{"formula": "lanthanum stannate", "sg": "No. 2", "xc": "r²SCAN", "density [g/cm³]": 6.12, "energy above competing phases [meV/atom]": 179, "cohesive energy [eV/atom]": 5.75}
{"formula": "PrSiI", "sg": "No. 164", "xc": "rev-vdW-DF2", "density [g/cm³]": 5.55, "energy above competing phases [meV/atom]": -25, "states at Fermi level [per eV per atom]": 0.27}
{"formula": "C4P2F12", "sg": "No. 2", "xc": "r2SCAN+rVV10", "density [g/cm³]": 2.42, "energy above competing phases [meV/atom]": 632, "cohesive energy [eV/atom]": 4.23}
{"formula": "BaAgO2", "sg": "P4/mmm", "xc": "r²SCAN", "density [g/cm³]": 6.87, "energy above competing phases [meV/atom]": -16, "cohesive energy [eV/atom]": 4.25, "states at Fermi level [per eV per atom]": 0.15}
{"formula": "Pr24Mg7Al", "sg": "No. 123", "xc": "r²SCAN", "density [g/cm³]": 5.77, "energy above competing phases [meV/atom]": 39, "states at Fermi level [per eV per atom]": 1.06}
{"formula": "1T-Nb2CS2", "xc": "r2SCAN+rVV10", "density [g/cm³]": 5.41, "cohesive energy [eV/atom]": 6.53, "states at Fermi level [per eV per atom]": 0.289}
{"formula": "HfW23N48", "sg": "C222", "xc": "r²SCAN", "density [g/cm³]": 5.57, "energy above competing phases [meV/atom]": 233, "cohesive energy [eV/atom]": 6.11, "states at Fermi level [per eV per atom]": 0.23}
{"formula": "Zr24RuW7N48", "sg": "No. 8", "xc": "r²SCAN", "density [g/cm³]": 7.08, "cohesive energy [eV/atom]": 6.73}
{"formula": "Ti5N4", "sg": "R-3m", "xc": "r²SCAN", "density [g/cm³]": 5.21, "energy above competing phases [meV/atom]": 67, "cohesive energy [eV/atom]": 6.48, "states at Fermi level [per eV per atom]": 0.58}
{"formula": "Ag4MgZn7In4Te16", "sg": "No. 82", "xc": "HSEsol", "density [g/cm³]": 5.79, "energy above competing phases [meV/atom]": 10}
{"formula": "Ti8BC3", "sg": "No. 166", "case": "ISPIN = 1", "xc": "r²SCAN", "density [g/cm³]": 4.43, "cohesive energy [eV/atom]": 6.18, "states at Fermi level [per eV per atom]": 0.493}
{"formula": "Cs2UO4", "sg": "I4/mmm", "measured": "density = 6.57 g/cm³ (ceramic, 298 K, theoretical density from X-ray lattice parameters, hot-pressed sample, powder XRD)", "xc": "r²SCAN", "density [g/cm³]": 6.49, "energy above competing phases [meV/atom]": -98, "cohesive energy [eV/atom]": 5.44}